Task: estimate the r2SCAN+rVV10 result for Pr-doped polar orthorhombic HfO2 (Pca2₁) with Pr on 6.25% of cation sites and charge-compensating vacancies on 1.56% of O sites (cell and ions relaxed to zero stress, single Hf30Pr2O63 SQS cell) (remark: not checked against measurements).
Answer: mean optical permittivity 4.70

Q: What does scalar-relativistic r2SCAN give for a free pair of neutral ruthenium and thallium atoms (lowest electronic state found, unrestricted calculation)?
A: The expectation value of S² (1.5 Å apart) is 0.76, the expectation value of S² (1.6 Å apart) is 0.75, the expectation value of S² (1.8 Å apart) is 3.78, the expectation value of S² (2 Å apart) is 3.79, the expectation value of S² (2.2 Å apart) is 3.79 and the expectation value of S² (2.4 Å apart) is 3.81.

Q: What does HSE06 give for near-interfacial nitrogen vacancy in the Si3N4/Si(001) system (z = 4.3 Å into a-Si3N4 (z = 0 at interface 2), bonding neighbors: 3 Si) (remark: one site in one model; this method missed its lab check)?
A: The isotropic Si-29 hyperfine coupling of the atom with the most spin (charge state 0) is -804.3 MHz.

Q: What does r2SCAN+rVV10 give for initially bare Al(111), after adsorbing 10.9 Cl per nm² (0.83 nm² cell) (remark: a rebuilt layer, which a real surface needn't reach; from a provisional projection)?
A: The mean ICOHP of the intact back bonds to Al before the modification (surface Al bonded to 1 Cl of the added atoms) is -1.93 eV and the mean ICOHP of the intact back bonds to Al after the modification (surface Al bonded to 1 Cl of the added atoms) is -2.01 eV.

Q: What does r²SCAN give for an O atom (bonded to 1 In, 2 Ga and 1 Zn; 3.24 Å from the defect) at interstitial H (charge -1; as H on metal; nearest metals In at 1.9 Å, In at 2.0 Å, In at 2.8 Å, In at 3.1 Å and In at 3.4 Å) in amorphous 2:2:1 indium-gallium-zinc oxide (remark: such values missed their lab check; a learned potential made the glass; usually not the lowest form at this charge)?
A: The quadrupole coupling C_Q of ¹⁷O is 1.17 MHz and the field-gradient asymmetry η is 0.69.

Q: What does HISS give for an O vacancy with added Cl near the interface of amorphous SiO2 on amorphous InGaZnO4 (model 2) (1.3 Å into the amorphous InGaZnO4 from interface 2) (remark: one site in one model; a lower structure may be missing; not checked against measurements)?
A: The binding energy (positive if bound) relative to a free Cl atom (Fermi level at the VBM of amorphous InGaZnO4) is 0.05 eV and the binding energy (positive if bound) relative to a free Cl atom (Fermi level at mid-gap of amorphous InGaZnO4) is 1.83 eV.

Task: estimate the ωB97M-V//r2SCAN+rVV10 with a CCSD(T) cluster correction result for the reaction O-H* + (O)2InMe* → (O)3In* + CH4 (later ligand exchange; following O-H* + InMe3 → O-InMe2* + CH4 and then O-H* + O-InMe2* → (O)2InMe* + CH4; the grafted In is bonded to two O of the surface) on amorphous SiO2 surface with an OH density of 4.1 nm⁻² (A = 1.45 nm² per surface cell) (remark: not checked against measurements; may be largely strain; one patch of a glass that a learned potential made).
Answer: reaction energy (to the separated products) 0.45 eV

Task: estimate the r2SCAN+rVV10 result for tetragonal P42/nmc Hf0.5Zr0.5O2 co-doped with Ta on 6.25% of cation sites and N on 3.12% of anion sites (cell and ions relaxed to zero stress, single Hf15Zr15Ta2O62N2 SQS cell).
Answer: effective coordination number of Ta 4.6, mean bond length of Ta 1.953 Å, effective coordination number of Hf 6.4, mean bond length of Hf 2.129 Å, effective coordination number of Zr 6.7 and mean bond length of Zr 2.156 Å